DFT results

At the r2SCAN+rVV10 level, Cs2Ca6Au2PbSb3 (P4mm) shows a B_0 of 27 GPa. According to r²SCAN, HfMoO5 (C2/c) has a magnetization M of 0.00 μB/atom. At the r²SCAN level, Cu as a dilute alloying solute in Ru2B3 (P63/mmc) shows a Cu solution energy E_sol of 2.08 eV, an enthalpy of dissolution per Cu atom at saturation of 2.08 eV, a ΔV per Cu atom of -0.7 Å³ and a heat of solution at saturation minus that from the element of 0.00 eV. At the r²SCAN level, full-Heusler Co2FeAl shows a B_0 of 204 GPa. According to r²SCAN, Li2GaAlO4 (Imma) has a density of 4.34 g/cc, a decomposition energy (negative if stable) of 32 meV atom⁻¹ and a cohesive energy E_c of 5.16 eV/atom. According to the study of a defect (r2SCAN, against HSE06's band edges, with one trapped carrier's self-interaction removed), interstitial F in BeGaAlO4 (R-3) has a defect formation energy (DFE) with E_F at the center of the band gap, under defect-favoring growth conditions of 1.24 eV and a formation energy of interstitial F at mid-gap, referenced to elemental F of -1.69 eV. According to r²SCAN, La3MnSi5 (P-62m) has a mean atomic volume of 21.9 Å³/atom. At the r²SCAN level, the (001) surface of Hf2TiAl (I4/mmm) shows an E_surf of 1.88 J/m². At the GW (G₀W₀@r2SCAN) level, monoclinic scandium oxyfluoride (P21/c) (start: r²SCAN) shows a calculated energy band gap of 7.45 eV. At the r²SCAN level, NiFe2AsTe2 (Pm) shows a magnetization M of 0.11 μB/atom. According to r2SCAN+rVV10, AlAsO4 (P21/c) has a magnetization M of 0.00 μB/atom. According to r²SCAN, Ti4Cd4B7 (P-3m1) has a mean atomic volume of 12.2 Å³/atom. At the r²SCAN level, Mg2In2O5 (Pbam) shows a G-modulus of 80 GPa and an E-modulus of 206 GPa. According to r²SCAN, KTa4BTe4 (Ima2) has a heat of formation of -0.68 eV/atom. According to r2SCAN+rVV10, without spin-orbit coupling, over all directions, GeSe2 (Fdd2) has an electron band mass of 1.59 m₀. According to r²SCAN, the neutral Zr vacancy in RhZr2Te6 (C2/m) (Zr-rich conditions) has a formation enthalpy of 4.63 eV. According to r2SCAN+rVV10, In2SeS2 (R3m) has a density of 4.93 g/cc, a decomposition energy (negative if stable) of 20 meV atom⁻¹ and a cohesive energy E_c of 3.55 eV/atom. At the r²SCAN level, CsCo3O6 (Cmcm) shows a mean atomic volume of 14.3 Å³/atom. At the MS2 level, Nb3B2 (P4/mbm) shows a mean atomic volume of 12.6 Å³/atom. According to r2SCAN+rVV10, Li8HgCd3S8 (Cmm2) has a G-modulus of 23 GPa and an E-modulus of 60 GPa. According to r²SCAN, CaSnI4 (P2/m) has a magnetization M of 0.00 μB/atom. According to r2SCAN+rVV10, NaIn5Se8 (F-43m) has a mean atomic volume of 26.7 Å³/atom. At the r²SCAN level, a (100)-oriented Ag2CuTaTe4 surface (P-42m) (remark: may be polar) shows an E_surf of 0.41 J/m². At the r²SCAN level, Ra2ScPaO6 (Fm-3m) shows a density of 8.49 g/cc, a decomposition energy (negative if stable) of -87 meV atom⁻¹ and a cohesive energy E_c of 6.60 eV/atom.